When a neutral vacancy on the cadmium sublattice in CdHgSSe (space group R3m) (28-atom cell, from the pure elements) is calculated with revPBE+D3(BJ) (remark: doubtful: it includes the strain energy of another functional's geometry), the formation energy is 3.3 eV.
We ran PBE on Ir2PtNiSi4 (space group Pm) and found that its calculated band gap is 0.0 eV.
When the neutral gallium self-interstitial in Ga₂CO (space group P3m1) (36-atom cell) is calculated with PBE, the largest shift of a host atom is 1.184 Å.
When silicon on a lattice site in a sheet of P (1 in 32) is calculated with LDA, the ionization potential is 5.8 eV.
We ran r2SCAN on a substitutional bismuth impurity at the tellurium site (next to 2 Mo and 1 Re) in MoReS₂Te₂ (space group Imm2) (25% Bi) and found that its lattice constant a is 7.017 Å, its lattice constant b is 7.491 Å, its lattice constant c is 10.34 Å, its mean distance from the doped site to its 3 nearest neighbours is 2.983 Å and its change in volume per atom is 1.862 %.
We ran PBE on a (001)-oriented surface of IrCo₄ (space group C2/m) (16.1 Å film) and found that its work function is 4.4 eV.
When BaPb₃ (space group R3̄m) is calculated with PET-MAD-S 1.6 (machine-learned potential), the volume is 34 Å³ per atom.
When a (112̄0)-oriented surface of Zr₂Rh₂BiSb (space group R3m) (9.0 Å film) is calculated with revPBE, the electron affinity is 3.6 eV.
When a (112̄0)-oriented surface of MgZnSe₂ (space group R3m) (4.1 Å film) is calculated with RPBE, the calculated band gap is 2.8 eV.
When the (11-20) surface of PbCdSSe (space group R3m) (4.2 Å film) is calculated with r2SCAN, the electron affinity is 3.3 eV.
We ran PET-OMat-S+D3(BJ) (machine-learned potential) on a substitutional bromine impurity at the sulfur site in InAlS₃ (space group R3c) (1 in 18) and found that its substitution energy is 0.3 eV.
We ran WC on a (100)-oriented surface of CaCoNiAs₂ (space group I4̄m2) (4.0 Å film) and found that its density of states within about 0.2 eV of the Fermi level is 0.631 states/eV per atom.
When a (001)-oriented surface of Ti₃CN₂ (space group Immm) (13.6 Å film) is calculated with PBE, the surface energy is 2.6 J/m².
We ran r2SCAN+D3(BJ) on WMo₂ReS₈ (space group Pmm2) and found that its density of states within about 0.4 eV of the Fermi level is 0.227 states/eV per atom.
When Li4CdP2 (space group R-3m) is calculated with PBE+D3(BJ) (remark: doubtful: it includes the strain energy of another functional's geometry), the formation energy is -0.5 eV per atom.
When a (111)-oriented surface of L12 Ni₃Fe (space group Pm3̄m) (8.0 Å film) is calculated with WC, the net magnetic moment is 1.2 μB per atom.
When a neutral vacancy on the nitrogen sublattice (site 8 of 8) in SnGe₂Si₃N₈ (space group Pm) (28-atom cell) is calculated with PBE (remark: doubtful), the net spin moment of the cell is 0.458 μB and the largest spin moment on one atom is 0.095 μB.
When a (100)-oriented surface of RuSeTe (space group Pmn2₁) (7.9 Å film) is calculated with PBE, the work function is 4.8 eV.
When a substitutional aluminum impurity at the antimony site in Pt₂Bi₃Sb (space group R3̄) (1 in 4) is calculated with MACE-MPA-0 (machine-learned potential), the substitution energy is 0.4 eV.
When a (001)-oriented surface of anatase-type ZrO₂ (space group I4₁/amd) (8.1 Å film) is calculated with PBEsol, the electron affinity is 2.8 eV. Experiment gives ZrO2 (phase not stated) an electron affinity of 2.5 eV.
When BaLaBiCl8 (space group C2) is calculated with PBEsol (remark: doubtful), the mean electron effective mass is 1.05 electron masses.
When FeCoNi₂ (space group Pmmm) is calculated with PET-OMat-S (machine-learned potential), the volume is 11 Å³ per atom.
When Cd₂InGa₃O₈ (space group R3̄m) is calculated with MS2, the calculated band gap is 1.5 eV.
When a (0001)-oriented surface of Mg₂Pt₃O₈ (space group R3̄m) (14.5 Å film) is calculated with PBE (remark: doubtful: it includes the strain energy of another functional's geometry), the surface energy is 0.9 J/m².